Simulation summary

KHF2 (potassium bifluoride) [P6_3/mmc] (on the lattice of TlHF2) was studied in Hartree-Fock, where its G_Hill equals 3.96 GPa, its aggregate Young's modulus Y (VRH) equals 9.24 GPa, its elastic stiffness constant C11 equals 8.47 GPa, its elastic stiffness constant C12 equals 3.08 GPa and its elastic stiffness constant C13 equals -0.85 GPa.
BiBa2Br [R-3m] (-1% biaxial strain in the (0001) plane) was studied in HSE06, where its lattice parameter a equals 5.016 angstrom, its cell parameter along the c axis equals 23.95 angstrom, its density equals 5.380 g cm⁻³, its mean distance to the closest neighbouring atom equals 3.480 angstrom, its minimum first-shell coordination distance d_min of Ba equals 3.442 angstrom and its maximum first-shell bond length around barium equals 3.595 angstrom.
Within SevenNet-l3i5 (machine-learned potential), Cu2Ta2C [R-3m] is found to have a G_Hill of 54.55 GPa, an aggregate Young's modulus Y (VRH) of 149.0 GPa, an elastic stiffness constant C11 of 260.2 GPa, an elastic stiffness constant C12 of 141.2 GPa, an elastic stiffness constant C13 of 152.3 GPa and an elastic stiffness constant C33 of 256.3 GPa.
Within r2SCAN, Au3Cu [Imm2] is found to have an E_f of 0.0 eV atom⁻¹. Measurements on Au3Cu (phase not stated) find a formation enthalpy of -16.1 kJ/mol (298 K).